First-principles data

1. C40 TaSi2 (P6422): r²SCAN energy of formation -0.5 eV per atom [experiment: formation enthalpy = -27.7 kcal/mol (C40, 298 K)]
2. alpha-quartz GeO2 (#152): HSE energy of formation -1.7 eV per atom [experiment: formation enthalpy = -131.7 kcal/mol (quartz type)]
3. orthorhombic Ag3AsSe4 (#31): r²SCAN energy of formation -0.1 eV per atom
4. InZr2Te4 (P2/m): r²SCAN energy of formation -0.9 eV per atom
5. K2Cd3SnP4 (Cm): HSEsol energy of formation -0.3 eV per atom
6. cubic CuAl2S4 (#227): r²SCAN energy of formation -1.0 eV per atom
7. wurtzite GaAs: r2SCAN+rVV10 energy of formation -0.4 eV per atom [experiment: GaAs (F-43m): formation enthalpy = -17.7 kcal/mol (298 K)]
8. hexagonal Y2PtSe (#194): r²SCAN energy of formation -1.6 eV per atom
9. AgCuZnSiTe4 (I-4): r2SCAN+rVV10 energy of formation -0.2 eV per atom
10. monoclinic Sr5Cr5O14 (#8): r2SCAN+U energy of formation -2.7 eV per atom
11. pyrochlore Bi2Sn2O7 (Fd-3m): r²SCAN energy of formation -1.6 eV per atom
12. Zr3N4 (Cmcm): r²SCAN energy of formation -1.8 eV per atom